amorphous In-Ga oxide (In:Ga = 3:1), In atom (bonded to 6 O at 2.08 to 2.27 Å), defect-free, quenched sample 3 by LAK on r2SCAN geometries (remark: such values missed their lab check, which had only other elements; a learned potential made the glass) -> C_Q(¹¹⁵In) 180 MHz
amorphous InGaZnO4, O atom (bonded to 1 In and 3 Zn; to 2 In and 2 Zn without the defect; 2.50 Å from the defect) at an O vacancy holding two H (charge 0; as two H on metals; the missing O was bonded to 1 In and 2 Ga; nearest metals Ga at 2.0 Å, Ga at 2.0 Å, In at 2.4 Å, Zn at 2.9 Å and Zn at 3.0 Å) by r²SCAN (remark: not checked against measurements; a learned potential made the glass; with the core hole its sign may differ) -> O 1s BE shift (initial state only) vs. mean O BE of the defect-free film -0.43 eV, O 1s BE shift (initial state only, same atom, defective minus pristine) -0.53 eV